Computed values

formula & space group & theory & volume per atom [A^3/atom] \\
\hline
As3 Ge1 Nb2 & P$\bar{4}$m2, No. 115 & DFT (r2SCAN) & 17 \\